Simulation summary

rhombohedral Cr₃C₂ in R3̄c, vanadium incorporated on the Cr sublattice, 1 in 24
functional: r²SCAN
DOS within ~0.4 eV of EF: 0.993 states/eV per atom

rhombohedral CsRbAuCl (112̄0) in R3m, 14.4 Å film
functional: r²SCAN
calculated VBM–CBM gap: 3.08 eV